First-principles data

1. Ca1 Cl8 Np2 (C2/m): r2SCAN+rVV10 m*_DOS,h 13 m_0, effective density of states for holes at T = 300 K 1.2e+21 cm⁻³, spacing between the uppermost valence band and the next one of like spin 0.00 eV
2. LiBr·2H2O (P21/c): r2SCAN+rVV10 m*_DOS,h 4.3 m_0, effective density of states for holes at T = 300 K 2.3e+20 cm⁻³, energy separation between the two highest valence bands 0.00 eV
3. Li1 S5 Sn2 U1 (Cmc21): r2SCAN+rVV10 m*_DOS,h 0.74 m_0, effective density of states for holes at T = 300 K 1.6e+19 cm⁻³, spacing between the uppermost valence band and the next one of like spin 0.13 eV
4. ordered InSe0.75S0.25 (Pmn21): r2SCAN+rVV10 m*_DOS,h 2.0 m_0, effective density of states for holes at T = 300 K 6.9e+19 cm⁻³, energy separation between the two highest valence bands 0.00 eV